With r2SCAN+U with HSE06's shift, we obtain for glassy (Al2O3)0.487(La2O3)0.283(SiO2)0.23 (remark: a learned potential made the glass) a calculated optical band gap (Tauc) of 5.921 eV and an index of refraction (n) for 633 nm light of 1.794.
With r²SCAN, we obtain for ThOs2Ge2 (I4/mmm) an EFG V_zz (Os) of 5.55 ×10²¹ V/m² and a η of the EFG at Os of 0.00.
With r2SCAN+rVV10, we obtain for cubic ErSb(100) on SiO2(001) (I-42d) (remark: this method failed a lab check: work of separation) an interfacial work of separation of 0.50 J m-2.
Calculations on conduction-band electrons in Ca3(BO3)P (#194) with HSE06+SOC yield a S (300 K, doping 1e+18 cm⁻³) of -356 μV K⁻¹, a S (300 K, doping 1e+19 cm⁻³) of -175 μV K⁻¹, a S (300 K, doping 1e+20 cm⁻³) of -102 μV K⁻¹ and a S (300 K, doping 1e+21 cm⁻³) of -61 μV K⁻¹.
With r²SCAN, we obtain for Sr2IrC (#122) a total magnetic moment per atom of 0.00 μB per atom.
Calculations on Rb3MnH8 (P63mc) with r2SCAN+SOC yield an orbital moment of Mn for c-axis magnetisation of 0.001 μ_B and an orbital moment of Mn for a-axis magnetisation of 0.003 μ_B.
With r2SCAN+rVV10, we obtain for the 197Au nuclear gamma resonance (NGR) spectrum of BaYAuSe3 (#12) an Au quadrupole splitting of 1.28 mm/s, an EFG V_zz (Au) of 11.9 ×10²¹ V/m² and a η of the EFG at Au of 0.26.
Calculations on positive charge carriers (holes) in BaCa2S3 (#164) with HSE06+SOC yield a largest ratio of power factor to scattering time at 300 K of 8.6 ×10¹⁰ W/(m K² s), a largest ratio of power factor to scattering time at 600 K of 26 ×10¹⁰ W/(m K² s) and a largest ratio of power factor to scattering time at 900 K of 44 ×10¹⁰ W/(m K² s).
Calculations on SrBiS2F (P4/nmm) with r2SCAN+rVV10 shifted to the HSE06 gap yield an absorption coefficient at 589 nm from direct transitions of 26 per μm.
Calculations on AgNiPd2O6 (#12) with r2SCAN+U yield an energy above the ground-state hull of 54 meV per atom.
With r²SCAN, we obtain for Y4Au2In5 (#10) an EFG V_zz (Au) of 23.3 ×10²¹ V/m², a η of the EFG at Au of 0.63, an absolute value of the nuclear quadrupole coupling constant of gold of 308 MHz and a highest nuclear quadrupole resonance frequency of gold of 164 MHz.
Calculations on a Fe-on-Mg substitution in BaMgF4 (#36) with HSE yield a (-/3-) transition level above the valence band of 8.74 eV and a (-/3-) transition level below the conduction band of 0.58 eV.